r2SCAN and r2SCAN+rVV10 gives SrZnSb (space group C2/m) a largest ω_LO among the polar modes of 180 cm^-1.